DFT results

LAK predicts that CsCl-type MgPd (+1% uniaxial strain parallel to [001]) (remark: doubtful) has an average v_F of 6.417 10⁵ m/s.
GGA-PBEsol gives Cd2Bi (P6/mmm) (lattice parameters set to In2Bi values) an average v_F of 8.586 10⁵ m/s.
rSCAN predicts that hcp magnesium metal (-3.6% isotropic strain within the (11-20) plane) (remark: doubtful) has an average v_F of 9.942 10⁵ m/s and an elastic strain energy of 13.57 meV/atom.
GGA-PBE gives L12 PtNi3 (Pm-3m) (remark: doubtful) an average v_F of 2.274 10⁵ m/s.